Simulation summary

* oxidative attack of aqueous HO2⁻ on the Ge–Sn bond of the GeF3–SnH3 cluster model of GeSn, reactants plus 3 explicit H2O, etchant conc. 1 M, multistep oxidative route: ωB97M-V/SMD//B3LYP-D4 (remark: this method missed its lab check) Gibbs energy of the fourth intermediate relative to the separated reactants (with the bond broken and nothing in its place, 25 °C) -49.3 kJ/mol, Gibbs free energy of the product complex relative to the separated reactants at 25 °C -419.9 kJ/mol
* aqueous cleavage of the Si-N bond of SiCl(OH)2-NHSiH3 (a cluster model of nitride with leftover Cl) by HF with H3PO4, extra explicit H2O: 3, etchant: 1 mol/L, preassociated, mechanism: associative: ωB97M-V/SMD//B3LYP-D4 (remark: this method missed its lab check) free energy ΔG of the fourth reaction intermediate referenced to infinitely separated reactants (adduct, 25 °C) -12.2 kJ/mol, Gibbs energy at 25 °C of the fifth transition state, in which the silicon–nitrogen bond breaks, measured from the separate reactants 12.3 kJ/mol, Gibbs free energy of the product complex relative to the separated reactants at 25 °C -36.8 kJ/mol
* hydrolytic Si–N scission by the acid H3O⁺(aq) in a Si(NH2)2(OH)-NHSiH3 cluster representing silicon nitride, 6 additional explicit water molecules, 1 M etchant, associative mechanism: PBE0-D3(BJ)/SMD//B3LYP-D4 (remark: this method missed its lab check) free energy ΔG of the fourth reaction intermediate referenced to infinitely separated reactants (adduct, 25 °C) -28.3 kJ/mol, relative Gibbs energy of TS5 (H transfer, 25 °C, separated reactants = 0) -15.6 kJ/mol, Gibbs free energy of the fifth intermediate (adduct) relative to the separated reactants at 25 °C -28.5 kJ/mol, free-energy change at 25 °C on going from the separated reactants to the sixth transition state (cleavage of the Si-N bond) -11.2 kJ/mol, Gibbs free energy of the product complex relative to the separated reactants at 25 °C -101.0 kJ/mol